Calculated properties

crystal	space group	functional	ΔH_f [eV per atom]
Ba4MgZn3Ge4	Imm2, no. 44	DFT-PBEsol	-0.49
Nb6PdPt	Pm-3, no. 200	DFT-r2SCAN	-0.32